## BeScAlS4 in Pnma
HSE06 with spin-orbit coupling results
Eg,dir − Eg (HSE06+SOC): 0.00 eV
HSE06 energy gap without minus with spin-orbit interaction: 0.00 eV

## KBiF6 in R-3
HSE06 with spin-orbit coupling results
Eg,dir − Eg (HSE06+SOC): 0.00 eV
HSE06 energy gap without minus with spin-orbit interaction: -0.04 eV

## InAlPoTe4 in I-4
HSE06 with spin-orbit coupling results
Eg,dir − Eg (HSE06+SOC): 0.31 eV
HSE06 energy gap without minus with spin-orbit interaction: 0.44 eV

## HgIn2S4 thiospinel
HSE06 with spin-orbit coupling results
Eg,dir − Eg (HSE06+SOC): 0.24 eV
HSE06 energy gap without minus with spin-orbit interaction: 0.00 eV

## RbKAu2Te2 in Amm2
HSE06 with spin-orbit coupling results
Eg,dir − Eg (HSE06+SOC): 0.35 eV
HSE06 energy gap without minus with spin-orbit interaction: 0.13 eV

## Cu2MgSiTe4 in I-42m
HSE06 with spin-orbit coupling results
Eg,dir − Eg (HSE06+SOC): 0.08 eV
HSE06 energy gap without minus with spin-orbit interaction: 0.22 eV

## Li3Y2P3 in R-3m
HSE06 with spin-orbit coupling results
Eg,dir − Eg (HSE06+SOC): 1.09 eV
HSE06 energy gap without minus with spin-orbit interaction: 0.01 eV

## Cs2Ag2ZrTe4 in C222
HSE06 with spin-orbit coupling results
Eg,dir − Eg (HSE06+SOC): 0.33 eV
HSE06 energy gap without minus with spin-orbit interaction: 0.03 eV

## Hf4TaNb3O18 in P1
HSE06 with spin-orbit coupling results
Eg,dir − Eg (HSE06+SOC): 0.05 eV
HSE06 energy gap without minus with spin-orbit interaction: 0.01 eV

## 3R-Lu2CCl2
HSE06 with spin-orbit coupling results
Eg,dir − Eg (HSE06+SOC): 0.13 eV
HSE06 energy gap without minus with spin-orbit interaction: 0.01 eV

## BaCaPb in Pnma
HSE06 with spin-orbit coupling results
Eg,dir − Eg (HSE06+SOC): 0.06 eV
HSE06 energy gap without minus with spin-orbit interaction: 0.24 eV

## Tl3NbSe4 in I-43m
HSE06 with spin-orbit coupling results
Eg,dir − Eg (HSE06+SOC): 0.17 eV
HSE06 energy gap without minus with spin-orbit interaction: 0.36 eV

## AgBiTe2 in R-3m
HSE06 with spin-orbit coupling results
Eg,dir − Eg (HSE06+SOC): 0.37 eV
HSE06 energy gap without minus with spin-orbit interaction: 0.15 eV

## LuSCl in Pmmn
HSE06 with spin-orbit coupling results
Eg,dir − Eg (HSE06+SOC): 0.00 eV
HSE06 energy gap without minus with spin-orbit interaction: 0.04 eV

## CsTaB2O6 in Pmn2_1
HSE06 with spin-orbit coupling results
Eg,dir − Eg (HSE06+SOC): 0.28 eV
HSE06 energy gap without minus with spin-orbit interaction: 0.04 eV

## NbS4 in Ibam
HSE06 with spin-orbit coupling results
Eg,dir − Eg (HSE06+SOC): 0.00 eV
HSE06 energy gap without minus with spin-orbit interaction: 0.00 eV

## KPbSb in P6_3mc
HSE06 with spin-orbit coupling results
Eg,dir − Eg (HSE06+SOC): 0.03 eV
HSE06 energy gap without minus with spin-orbit interaction: 0.38 eV

## Tl2HgO2 in C2/m
HSE06 with spin-orbit coupling results
Eg,dir − Eg (HSE06+SOC): 0.44 eV
HSE06 energy gap without minus with spin-orbit interaction: 0.08 eV

## Li2PtS2 in C2/m
HSE06 with spin-orbit coupling results
Eg,dir − Eg (HSE06+SOC): 0.81 eV
HSE06 energy gap without minus with spin-orbit interaction: -0.04 eV